Task: estimate the r²SCAN result for ZrO₂ in the polar orthorhombic Pca2_1 phase (film orientation (101), biaxial strain +3%, domain state: single, tensor axes: 1 = long axis, 3 = P direction from the fluorite reference) (remark: not checked against measurements).
Answer: piezoelectric modulus e31 -6.69 C m⁻², piezoelectric modulus e32 -4.66 C m⁻², piezoelectric modulus e15 -0.41 C m⁻² and piezoelectric modulus e24 0.77 C m⁻²

Task: estimate the LDA result for Ba-substituted polar orthorhombic ZrO₂ with Ba on 6.25% of cation sites and 3.12% of the O sites vacant to compensate it (single-domain (001) epitaxial film at -2% in-plane biaxial strain, single Zr₃₀Ba₂O₆₂ SQS, 1 ∥ long axis, 3 ∥ polarization defined relative to the fluorite phase) (remark: not checked against measurements).
Answer: piezoelectric modulus e31 -0.64 C m⁻², piezoelectric modulus e32 -2.26 C m⁻², piezoelectric modulus e15 -0.02 C m⁻² and piezoelectric modulus e24 0.64 C m⁻²

Task: estimate the r2SCAN+rVV10 result for Y-substituted polar orthorhombic ZrO₂ with Y on 12.5% of cation sites and 3.12% of the O sites vacant to compensate it (single-domain (111) epitaxial film at +2% in-plane biaxial strain, single Zr₂₈Y₄O₆₂ SQS, 1 ∥ long axis, 3 ∥ polarization defined relative to the fluorite phase) (remark: not checked against measurements; the polar phase is strongly distorted; a more distorted form of the stress-free polar phase is lower).
Answer: piezoelectric modulus e31 0.14 C m⁻², piezoelectric modulus e32 -1.67 C m⁻², piezoelectric modulus e15 0.13 C m⁻² and piezoelectric modulus e24 1.00 C m⁻²

Task: estimate the r²SCAN result for wurtzite AlN alloyed with Sc at 41.7% of the cation sites ((0001) layer biaxially strained by +1%, one quasi-random Al₂₈Sc₂₀N₄₈ structure, one polar domain) (remark: not checked against measurements).
Answer: piezoelectric modulus e31 -0.76 C m⁻², piezoelectric modulus e15 -0.14 C m⁻² and clamped-film piezoelectric coefficient e31,f -3.63 C m⁻²

Task: estimate the HSE06 result for lithium- and tantalum-codoped wurtzite GaN, with 12.5% and 12.5% of cation sites occupied, respectively (σ = 0, monodomain, single SQS configuration, Ga₃₆Li₆Ta₆N₄₈) (remark: not checked against measurements).
Answer: piezoelectric modulus e31 -0.51 C m⁻², piezoelectric modulus e15 -0.18 C m⁻² and clamped-film piezoelectric coefficient e31,f -0.35 C m⁻²

Task: estimate the LDA result for Ga-substituted polar orthorhombic Hf₀.₅Zr₀.₅O₂ with Ga on 6.25% of cation sites and 1.56% of the O sites vacant to compensate it (single-domain (111) epitaxial film at +2% in-plane biaxial strain, single Hf₁₅Zr₁₅Ga₂O₆₃ SQS, 1 ∥ long axis, 3 ∥ polarization defined relative to the fluorite phase) (remark: not checked against measurements).
Answer: piezoelectric modulus e31 -1.70 C m⁻², piezoelectric modulus e32 -1.70 C m⁻², piezoelectric modulus e15 -0.25 C m⁻² and piezoelectric modulus e24 0.89 C m⁻²

Q: What does r²SCAN give for polar orthorhombic (Pca21) HfO2 with Y on 12.5% of the cation sites and compensating vacancies on 3.12% of the O sites ((111) film at +2% biaxial strain, one quasi-random Hf28Y4O62 cell, single domain, axis 1 the long one and 3 along the polarization as counted from fluorite) (remark: not checked against measurements)?
A: The piezoelectric modulus e31 is -3.26 C m⁻², the piezoelectric modulus e32 is -2.38 C m⁻², the piezoelectric modulus e15 is -0.46 C m⁻² and the piezoelectric modulus e24 is 0.99 C m⁻².

Q: What does r²SCAN give for polar orthorhombic (Pca21) HfO2 with Ti on 18.8% of the cation sites (stress-free, one quasi-random Hf26Ti6O64 cell, single domain, axis 1 the long one and 3 along the polarization as counted from fluorite) (remark: not checked against measurements)?
A: The piezoelectric modulus e31 is -5.87 C m⁻², the piezoelectric modulus e32 is -3.33 C m⁻², the piezoelectric modulus e15 is -1.11 C m⁻² and the piezoelectric modulus e24 is 0.45 C m⁻².

Task: estimate the r²SCAN result for Lu-substituted polar orthorhombic ZrO₂ with Lu on 12.5% of cation sites and 3.12% of the O sites vacant to compensate it (fully relaxed (zero stress), one Zr₂₈Lu₄O₆₂ SQS realization, single ferroelectric domain, Voigt axes 1 ∥ long lattice vector and 3 ∥ P counted from fluorite) (remark: not checked against measurements).
Answer: piezoelectric modulus e31 -0.22 C m⁻², piezoelectric modulus e32 -1.30 C m⁻², piezoelectric modulus e15 -0.03 C m⁻² and piezoelectric modulus e24 0.97 C m⁻²

Q: What does PBEsol give for polar orthorhombic (Pca2_1) ZrO₂, Al on 3.12% of cation sites, Ga on 3.12% of cation sites, compensating O vacancies on 1.56% of O sites (fully relaxed (zero stress), one Zr₃₀AlGaO₆₃ SQS realization, single ferroelectric domain, Voigt axes 1 ∥ long lattice vector and 3 ∥ P counted from fluorite) (remark: not checked against measurements)?
A: The piezoelectric modulus e31 is -1.57 C m⁻², the piezoelectric modulus e32 is -2.05 C m⁻², the piezoelectric modulus e15 is -0.34 C m⁻² and the piezoelectric modulus e24 is 1.10 C m⁻².

Q: What does r²SCAN give for polar orthorhombic (Pca2_1) ZrO₂, La on 6.25% of cation sites, Y on 6.25% of cation sites, compensating O vacancies on 3.12% of O sites (fully relaxed (zero stress), one Zr₂₈La₂Y₂O₆₂ SQS realization, single ferroelectric domain, Voigt axes 1 ∥ long lattice vector and 3 ∥ P counted from fluorite) (remark: not checked against measurements; the polar phase is strongly distorted)?
A: The piezoelectric modulus e31 is 0.39 C m⁻², the piezoelectric modulus e32 is -0.96 C m⁻², the piezoelectric modulus e15 is 0.03 C m⁻² and the piezoelectric modulus e24 is 0.93 C m⁻².

Q: What does PBEsol give for titanium-doped Hf₀.₅Zr₀.₅O₂ in the polar Pca2_1 phase, Ti on 12.5% of cation sites (fully relaxed (zero stress), one Hf₁₄Zr₁₄Ti₄O₆₄ SQS realization, single ferroelectric domain, Voigt axes 1 ∥ long lattice vector and 3 ∥ P counted from fluorite) (remark: not checked against measurements)?
A: The piezoelectric modulus e31 is -3.21 C m⁻², the piezoelectric modulus e32 is -2.37 C m⁻², the piezoelectric modulus e15 is -0.54 C m⁻² and the piezoelectric modulus e24 is 0.76 C m⁻².

Task: estimate the HSE06 result for wurtzite ZnO alloyed with Be at 25% of the cation sites (σ = 0, monodomain, single SQS configuration, Zn₃₆Be₁₂O₄₈) (remark: not checked against measurements).
Answer: piezoelectric modulus e31 -0.52 C m⁻², piezoelectric modulus e15 -0.36 C m⁻² and clamped-film piezoelectric coefficient e31,f -0.81 C m⁻²

Q: What does r²SCAN give for magnesium- and vanadium-codoped wurtzite AlN, with 33.3% and 16.7% of cation sites occupied, respectively (σ = 0, monodomain, single SQS configuration, Al₂₄Mg₁₆V₈N₄₈) (remark: not checked against measurements)?
A: The piezoelectric modulus e31 is -0.48 C m⁻², the piezoelectric modulus e15 is -0.14 C m⁻² and the clamped-film piezoelectric coefficient e31,f is -1.53 C m⁻².

Q: What does r2SCAN+rVV10 give for Sm-substituted polar orthorhombic Hf₀.₅Zr₀.₅O₂ with Sm on 12.5% of cation sites and 3.12% of the O sites vacant to compensate it (fully relaxed (zero stress), one Hf₁₄Zr₁₄Sm₄O₆₂ SQS realization, single ferroelectric domain, Voigt axes 1 ∥ long lattice vector and 3 ∥ P counted from fluorite) (remark: not checked against measurements; the polar phase is strongly distorted)?
A: The piezoelectric modulus e31 is 0.10 C m⁻², the piezoelectric modulus e32 is -0.49 C m⁻², the piezoelectric modulus e15 is 0.25 C m⁻² and the piezoelectric modulus e24 is 0.81 C m⁻².

Task: estimate the r2SCAN+rVV10 result for wurtzite GaN with Li on 8.33% of the cation sites and P on 8.33% of the cation sites (stress-free, one quasi-random Ga40Li4P4N48 cell, single domain) (remark: not checked against measurements).
Answer: piezoelectric modulus e31 -0.43 C m⁻², piezoelectric modulus e15 -0.26 C m⁻² and clamped-film piezoelectric coefficient e31,f -0.56 C m⁻²

Task: estimate the LDA result for Be-substituted wurtzite Al₀.₇₅Sc₀.₂₅N, 12.5% on cation sites, with 4.17% of N sites vacant to compensate (σ = 0, monodomain, single SQS configuration, Al₃₀Sc₁₂Be₆N₄₆) (remark: not checked against measurements).
Answer: piezoelectric modulus e31 -0.66 C m⁻², piezoelectric modulus e15 -0.18 C m⁻² and clamped-film piezoelectric coefficient e31,f -2.44 C m⁻²

Q: What does r2SCAN+rVV10 give for polar orthorhombic (Pca21) HfO2 with Ce on 6.25% of the cation sites ((001) film at -3% biaxial strain, one quasi-random Hf30Ce2O64 cell, single domain, axis 1 the long one and 3 along the polarization as counted from fluorite) (remark: not checked against measurements)?
A: The piezoelectric modulus e31 is -0.66 C m⁻², the piezoelectric modulus e32 is -1.57 C m⁻², the piezoelectric modulus e15 is 0.07 C m⁻² and the piezoelectric modulus e24 is 0.86 C m⁻².

Task: estimate the HSE06 result for Sb-substituted polar orthorhombic ZrO₂ with Sb on 12.5% of cation sites and 3.12% of the O sites vacant to compensate it (fully relaxed (zero stress), one Zr₂₈Sb₄O₆₂ SQS realization, single ferroelectric domain, Voigt axes 1 ∥ long lattice vector and 3 ∥ P counted from fluorite) (remark: not checked against measurements).
Answer: piezoelectric modulus e31 -2.06 C m⁻², piezoelectric modulus e32 -3.31 C m⁻², piezoelectric modulus e15 -0.38 C m⁻² and piezoelectric modulus e24 0.31 C m⁻²

Task: estimate the PBEsol result for Hf₀.₅Zr₀.₅O₂:(V,N) in the polar Pca2₁ phase, 6.25% cation-site V and 3.12% anion-site N (fully relaxed (zero stress), one Hf₁₅Zr₁₅V₂O₆₂N₂ SQS realization, single ferroelectric domain, Voigt axes 1 ∥ long lattice vector and 3 ∥ P counted from fluorite) (remark: not checked against measurements).
Answer: piezoelectric modulus e31 -2.50 C m⁻², piezoelectric modulus e32 -1.99 C m⁻², piezoelectric modulus e15 -0.47 C m⁻² and piezoelectric modulus e24 0.66 C m⁻²

Task: estimate the PBEsol result for Ba-substituted polar orthorhombic HfO₂ with Ba on 3.12% of cation sites and 1.56% of the O sites vacant to compensate it (single-domain (001) epitaxial film at -3% in-plane biaxial strain, single Hf₃₁BaO₆₃ SQS, 1 ∥ long axis, 3 ∥ polarization defined relative to the fluorite phase) (remark: not checked against measurements).
Answer: piezoelectric modulus e31 -0.68 C m⁻², piezoelectric modulus e32 -1.69 C m⁻², piezoelectric modulus e15 0.02 C m⁻² and piezoelectric modulus e24 0.78 C m⁻²

Q: What does r2SCAN+rVV10 give for silicon-doped HfO₂ in the polar Pca2_1 phase, Si on 6.25% of cation sites (single-domain (001) epitaxial film at -3% in-plane biaxial strain, single Hf₃₀Si₂O₆₄ SQS, 1 ∥ long axis, 3 ∥ polarization defined relative to the fluorite phase) (remark: not checked against measurements)?
A: The piezoelectric modulus e31 is -0.73 C m⁻², the piezoelectric modulus e32 is -1.62 C m⁻², the piezoelectric modulus e15 is 0.03 C m⁻² and the piezoelectric modulus e24 is 0.83 C m⁻².

Task: estimate the r²SCAN result for Er-substituted polar orthorhombic ZrO₂ with Er on 6.25% of cation sites and 1.56% of the O sites vacant to compensate it (single-domain (001) epitaxial film at -2% in-plane biaxial strain, single Zr₃₀Er₂O₆₃ SQS, 1 ∥ long axis, 3 ∥ polarization defined relative to the fluorite phase) (remark: not checked against measurements).
Answer: piezoelectric modulus e31 -0.54 C m⁻², piezoelectric modulus e32 -1.84 C m⁻², piezoelectric modulus e15 0.00 C m⁻² and piezoelectric modulus e24 0.84 C m⁻²

Q: What does r²SCAN give for silicon-doped wurtzite Al₀.₇₅Sc₀.₂₅N (6.25% of the cation sites) with 2.08% compensating cation vacancies ((0001) layer biaxially strained by +3%, one quasi-random Al₃₂Sc₁₂Si₃N₄₈ structure, one polar domain) (remark: not checked against measurements)?
A: The piezoelectric modulus e31 is -0.43 C m⁻², the piezoelectric modulus e15 is -0.05 C m⁻² and the clamped-film piezoelectric coefficient e31,f is -2.47 C m⁻².

Task: estimate the r2SCAN+rVV10 result for Sc-doped wurtzite AlN (50% of cations replaced), dopants in full columns along [0001] (no external stress, supercell composition Al₂₄Sc₂₄N₄₈, one polar domain).
Answer: piezoelectric modulus e31 -0.89 C m⁻², piezoelectric modulus e15 -0.16 C m⁻² and clamped-film piezoelectric coefficient e31,f -4.53 C m⁻²

Q: What does PBEsol give for Hf₀.₅Zr₀.₅O₂ in the polar orthorhombic Pca2_1 phase (single-domain (001) epitaxial film at -3% in-plane biaxial strain, single Hf₁₆Zr₁₆O₆₄ SQS, 1 ∥ long axis, 3 ∥ polarization defined relative to the fluorite phase) (remark: not checked against measurements)?
A: The piezoelectric modulus e31 is -0.63 C m⁻², the piezoelectric modulus e32 is -1.77 C m⁻², the piezoelectric modulus e15 is 0.03 C m⁻² and the piezoelectric modulus e24 is 0.92 C m⁻².

Task: estimate the PBEsol result for Lu-substituted polar orthorhombic ZrO₂ with Lu on 6.25% of cation sites and 1.56% of the O sites vacant to compensate it (single-domain (001) epitaxial film at -2% in-plane biaxial strain, single Zr₃₀Lu₂O₆₃ SQS, 1 ∥ long axis, 3 ∥ polarization defined relative to the fluorite phase) (remark: not checked against measurements).
Answer: piezoelectric modulus e31 -0.38 C m⁻², piezoelectric modulus e32 -1.75 C m⁻², piezoelectric modulus e15 0.02 C m⁻² and piezoelectric modulus e24 0.89 C m⁻²

Q: What does LDA give for wurtzite AlN with Ca on 25% of the cation sites and Si on 25% of the cation sites (stress-free, one quasi-random Al24Ca12Si12N48 cell, single domain) (remark: not checked against measurements)?
A: The piezoelectric modulus e31 is -0.50 C m⁻², the piezoelectric modulus e15 is -0.22 C m⁻² and the clamped-film piezoelectric coefficient e31,f is -1.12 C m⁻².

Q: What does r²SCAN give for polar orthorhombic (Pca2_1) HfO₂, Gd on 12.5% of cation sites, Si on 6.25% of cation sites, compensating O vacancies on 3.12% of O sites (fully relaxed (zero stress), one Hf₂₆Gd₄Si₂O₆₂ SQS realization, single ferroelectric domain, Voigt axes 1 ∥ long lattice vector and 3 ∥ P counted from fluorite) (remark: not checked against measurements; the polar phase is strongly distorted)?
A: The piezoelectric modulus e31 is -1.75 C m⁻², the piezoelectric modulus e32 is -1.56 C m⁻², the piezoelectric modulus e15 is -0.04 C m⁻² and the piezoelectric modulus e24 is 0.86 C m⁻².

Task: estimate the r²SCAN result for polar orthorhombic (Pca21) HfO2 with Ce on 37.5% of the cation sites (stress-free, one quasi-random Hf20Ce12O64 cell, single domain, axis 1 the long one and 3 along the polarization as counted from fluorite) (remark: not checked against measurements; the polar phase is strongly distorted).
Answer: piezoelectric modulus e31 0.26 C m⁻², piezoelectric modulus e32 0.06 C m⁻², piezoelectric modulus e15 -0.09 C m⁻² and piezoelectric modulus e24 0.64 C m⁻²

Q: What does r2SCAN+rVV10 give for Sc-substituted polar orthorhombic Hf₀.₅Zr₀.₅O₂ with Sc on 12.5% of cation sites and 3.12% of the O sites vacant to compensate it (single-domain (111) epitaxial film at -2% in-plane biaxial strain, single Hf₁₄Zr₁₄Sc₄O₆₂ SQS, 1 ∥ long axis, 3 ∥ polarization defined relative to the fluorite phase) (remark: not checked against measurements; the polar phase is strongly distorted)?
A: The piezoelectric modulus e31 is 1.59 C m⁻², the piezoelectric modulus e32 is -1.84 C m⁻², the piezoelectric modulus e15 is 0.38 C m⁻² and the piezoelectric modulus e24 is 1.19 C m⁻².

Task: estimate the LDA result for Gd-substituted polar orthorhombic HfO₂ with Gd on 6.25% of cation sites and 1.56% of the O sites vacant to compensate it (single-domain (001) epitaxial film at -3% in-plane biaxial strain, single Hf₃₀Gd₂O₆₃ SQS, 1 ∥ long axis, 3 ∥ polarization defined relative to the fluorite phase) (remark: not checked against measurements).
Answer: piezoelectric modulus e31 -0.38 C m⁻², piezoelectric modulus e32 -1.63 C m⁻², piezoelectric modulus e15 0.13 C m⁻² and piezoelectric modulus e24 0.90 C m⁻²